DFT results

| crystal | space group | case | theory | remark | work function [eV] |
|---|---|---|---|---|---|
| TiTa2Ge6 | - | (001) film, about 14 Å thick ({0001} on the underlying hexagonal axes) | hybrid DFT (HSE06) | - | 4.28 |
| Hf4SbAs2P | P-6m2 | (11-20) surface, 5.6 Å film | r2SCAN+rVV10 | - | 4.24 |
| MgHfPtZn | F-43m | (110) surface plane, 4.5 Å thick film | hybrid DFT (HSE06) | - | 4.11 |
| CuHfP2 | P4/nmm | (101) surface plane, 9.9 Å thick film | HSEsol | - | 5.12 |
| LaOsGe3 | I4mm | (100) surface, 8.8 Å film | WC | - | 4.09 |
| AuAg2In | I4/mmm | (100) surface plane, 4.1 Å thick film | hybrid DFT (HSE06) | doubtful | 4.16 |
| MgZrRuRh | F-43m | (110) surface plane, 4.5 Å thick film | DFT (r2SCAN) | - | 4.21 |
| Sr2Pd | - | (001)-cut slab, thickness ≈ 10 Å, Ca substituted for the outermost Sr | DFT (r2SCAN) | - | 2.53 |